Simulation summary

BaPtGaSn2 (space group I4mm) by r²SCAN, from the optical spectrum => plasma energy of the free electrons 3.88 eV
Ti3TaAl2C2 (space group P3m1) by r²SCAN, from the optical spectrum => plasma energy of the free electrons 3.25 eV
InNbS2 (space group P-6m2, #187) by r²SCAN, from the optical spectrum => plasma energy of the free electrons 2.33 eV
Cu7Al (space group Fm-3m) by r²SCAN, from the optical spectrum => plasma energy of the free electrons 7.91 eV
Nb5Te2 (space group I4/mmm, #139) by r²SCAN, from the optical spectrum => plasma energy of the free electrons 3.94 eV
SrRhAl4 (space group Pmma, #51) by r²SCAN+rVV10, from the optical spectrum => plasma energy of the free electrons 4.02 eV
Pd2GaTe (space group P21/c, #14) by r²SCAN, from the optical spectrum => plasma energy of the free electrons 3.51 eV
YTaB4 (space group P6/mmm, #191) by r²SCAN, from the optical spectrum => plasma energy of the free electrons 4.63 eV
MoNi8 (space group I4/mmm, #139) by r²SCAN+rVV10, from the optical spectrum => plasma energy of the free electrons 3.87 eV
Fe5Co4Ge (space group C2/m, #12) by r²SCAN, from the optical spectrum => plasma energy of the free electrons 4.88 eV
orthorhombic FeB4 by r²SCAN, from the optical spectrum => plasma energy of the free electrons 2.99 eV
TaSb2 (space group C2/m, #12) by r²SCAN, from the optical spectrum => plasma energy of the free electrons 1.53 eV
PbHgSe (space group Cmme, #67), wavelength: 633, thickness: 10 by r²SCAN, from the optical spectrum => plasma energy of the free electrons 3.21 eV
MgHf4N5 (space group I4/m, #87) by r²SCAN, from the optical spectrum => plasma energy of the free electrons 6.25 eV
HgBiAs (space group R3m, #160) by r²SCAN, from the optical spectrum => plasma energy of the free electrons 2.26 eV
Zr2TaC3 (space group Immm, #71) by r²SCAN, from the optical spectrum => plasma energy of the free electrons 5.54 eV
Ba2ZnIn7 (space group P4mm, #99) by r²SCAN+rVV10, from the optical spectrum => plasma energy of the free electrons 4.17 eV
CuGePSe (space group R3m, #160) by r²SCAN, from the optical spectrum => plasma energy of the free electrons 1.51 eV
Sc4Zn (space group I4/mmm, #139) by r²SCAN, from the optical spectrum => plasma energy of the free electrons 3.10 eV
Cu4Au3Al (space group Immm) by r²SCAN, from the optical spectrum => plasma energy of the free electrons 6.54 eV
Mn3Ni5 (space group Cmmm) by r²SCAN, from the optical spectrum => plasma energy of the free electrons 3.76 eV
Mn2Fe5Al (space group I4/mmm, #139), wavelength: 633, thickness: 10 by r²SCAN, from the optical spectrum => plasma energy of the free electrons 2.96 eV
Ho4GaSe3 (space group I4/mmm, #139) by r²SCAN+rVV10, from the optical spectrum => plasma energy of the free electrons 3.38 eV
NbSe5 (space group Cmcm) by r²SCAN+D4, from the optical spectrum => plasma energy of the free electrons 3.33 eV